When the Rh(111) surface bearing a layer of atomic F (5.3 fluorine atoms per square nanometer) is calculated with BEEF-vdW on rescaled rev-vdW-DF2 geometries (remark: the same calculation in rev-vdW-DF2 missed its lab check on pure metals), the mean adsorption energy per F atom (F taken from gaseous HF minus ½ H2, negative if exothermic) is 0.13 eV.